First-principles data

Compound  Symmetry  System  Functional  Remark  Result
otherwise H-covered Si(001)-2×1  -  reaction BH2* + H* → BH* + H2(g) (elimination from an adsorbed fragment; the group's H leaves with the other site's H) at the two atoms of one dimer (Si-BH2 and Si-H), 2.36 nm² cell  HSE06-D3(BJ)//r2SCAN+rVV10  not checked against measurements; the path's product lies well above the lowest  reverse barrier (from the adsorbed products) 0.56 eV
amorphous InGaZnO4 (cooled at 3 K/ps)  -  O atom (bonded to 2 In and 1 Ga; 3.97 Å from the defect) at interstitial H (charge +1; as a hydroxyl; nearest metals Zn at 2.4 Å, Zn at 2.5 Å, In at 2.7 Å, Ga at 2.7 Å and Zn at 2.8 Å)  DFT (r2SCAN)  not checked against measurements; a learned potential made the glass; includes a lasting rearrangement of the glass; without the cell's charged background, about 0.2 eV higher per unit of positive charge; with the core hole its sign may differ  initial-state O 1s binding-energy shift (relative to its element's mean in the defect-free film) -0.26 eV; initial-state O 1s binding-energy shift (relative to the same atom without the defect) -0.08 eV
low-cristobalite SiO2(101) (single-silanol coverage: 4.9 nm⁻²)  -  band of the bend of OH bonded to Si (the lower in wavenumber of 2 such; one mode per cell) at the reacting site before the step O-H* + Hf(OMe)4 → O-Hf(OMe)3* + MeOH, 1.6 nm² cell  rev-vdW-DF2  such values missed their lab check in r2SCAN+rVV10  harmonic wavenumber 911 cm-1
amorphous In-Ga-Zn oxide (In:Ga:Zn = 2:1:1)  -  O atom (bonded to 1 In, 1 Ga and 1 Zn; 2.99 Å from the defect) at an O vacancy holding one H (charge +1; as H on metal; the missing O was bonded to 1 In, 1 Ga and 1 Zn; nearest metals Zn at 1.7 Å, In at 2.1 Å, Ga at 2.5 Å, Ga at 3.0 Å and Zn at 3.6 Å)  HSE06 on r2SCAN geometries  such values missed their lab check; a learned potential made the glass; includes a lasting rearrangement of the glass  quadrupole coupling C_Q of ¹⁷O 4.23 MHz
a-InGaZnO (In:Ga:Zn = 2:1:3)  -  O atom (bonded to 2 In and 2 Zn; 3.46 Å from the defect) at interstitial H (charge +1; as a hydroxyl; nearest metals Zn at 2.4 Å, Zn at 2.4 Å, In at 2.7 Å, In at 2.8 Å and In at 2.8 Å)  LAK on r2SCAN geometries  such values missed their lab check; a learned potential made the glass  quadrupole coupling C_Q of ¹⁷O -1.37 MHz
gallium arsenide (GaAs)  F-43m  (111) ISF, under 2% compressive biaxial strain in the plane, repeated every 46 Å  DFT (r2SCAN)  not checked against measurements; a shift away from the gap comes only from the repetition  calculated band gap narrowing 0.013 eV; valence band edge relative to the perfect crystal's 0.021 eV; conduction band edge relative to the perfect crystal's 0.008 eV
solid Zn(Me)2  -  molecular crystal, space group P21/c, 4 formula units per primitive cell  rev-vdW-DF2  this method missed its lab check on differences between like compounds  change in zero-point energy on sublimation -3.1 kJ/mol
GaAs (F-43m) with Se on 1.56% of the As sites (3.4×10²⁰ cm⁻³)  -  periodic array of neutral dopants, at the undoped r2SCAN lattice  DFT (r2SCAN)  not checked against measurements  change from spin-orbit coupling in the Fermi level's depth in the band (undoped host with as many electrons in rigid bands) -0.001 eV
an adatom of Bi on free-standing monolayer InSe  -  -  hybrid DFT (HSE06)  lacks dispersion, which matters here; such sites, shapes and spins missed their lab check  distance from the Bi atom to its nearest neighbour, Se (charge 0) 3.92 Å; height of the Bi atom above the sheet's outer atomic plane (charge 0) 3.16 Å; Bader charge of the Bi atom (charge 0) 0.06 e
adsorbed NH on silicon-terminated MoSi2(10-11) (hexagonal polymorph)  -  -  optB88-vdW//rev-vdW-DF2  the same calculation in rev-vdW-DF2 missed its lab check  formation energy (against NH3(g) and H2(g)) -0.73 eV
zinc-blende GaSb  F-43m  interstitial P  r2SCAN+rVV10  -  distance from the P atom to its nearest neighbour, Ga (charge +1) 2.25 Å; distance from the P atom to its nearest neighbour, Ga (charge 0) 2.28 Å; distance from the P atom to its nearest neighbour, Ga (charge -1) 2.23 Å
aqueous [Ru(C10H12N2O8)(H2O)]⁻  -  octahedral, doublet, ligand bound by 2 amine N and 3 carboxyl O; ligand, in any protonation state: ethylenediaminetetraacetate  B3LYP-D4/C-PCM with no outer waters  -  O-H bond length of the most positive H 0.970 Å; zero-point energy 697.4 kJ/mol; coordination number of Ru 6
SiO2/Si(001) (model 3)  -  Si dangling bond (backed by three Si, a centre of the Pb family) with added NH2 near the interface, 0.9 Å into the Si from interface 1  HISS  one site in one model; the site was built around H, so may be tight; a lower structure may be missing; not checked against measurements  binding energy (positive if bound) relative to a free NH2 radical (charge 0 before and after) 3.78 eV; binding energy (positive if bound) relative to a free NH2 radical (Fermi level at the VBM of Si) 3.71 eV; binding energy (positive if bound) relative to a free NH2 radical (Fermi level at mid-gap of Si) 3.78 eV; binding energy (positive if bound) relative to a free NH2 radical (Fermi level at the CBM of Si) 3.57 eV
hydrogenation of iPr-amd by H2O to HiPr-amd and OH on cobalt (0001) (all species adsorbed)  -  HiPr-amd: N,N'-diisopropylacetamidine, iPr-amd: N,N'-diisopropylacetamidinate  harmonic transition-state theory on rev-vdW-DF2  this method missed its lab check on barriers  log10 of the forward rate constant in s⁻¹ (200 °C, per site at unit coverages) 8.3; log10 of the forward rate constant in s⁻¹ (300 °C, per site at unit coverages) 8.7; log10 of the forward rate constant in s⁻¹ (400 °C, per site at unit coverages) 9.0; log10 of the backward rate constant in s⁻¹ (300 °C, per site at unit coverages) 8.4
alpha-alumina  -  C substituting for O neighboring an O monovacancy (CO–VO), charge 0, C1 symmetry, local vibrational mode: the 2nd highest of 2, mainly a stretch of Al-C  HSE06 at r2SCAN's lattice  its lab check passed, but had no case like this; may lie within the host's longitudinal optical band  harmonic wavenumber 892 cm-1
self-trapped holes (a peroxide at charge +2) in amorphous In2O3  -  on atoms within a few Å of an O site at the top of the valence band, originally bonded to In at 2.09 Å, In at 2.15 Å, In at 2.25 Å  HISS  a learned potential made the glass; not checked against measurements, and a related check on crystals missed; a single hole may be bound too weakly; one site in one model; includes a lasting rearrangement of the glass  transition level below conduction band (+2/+1) 1.31 eV; transition level below conduction band (+1/0) 1.92 eV; transition level above valence band (+2/+1) 1.76 eV; transition level above valence band (+1/0) 1.15 eV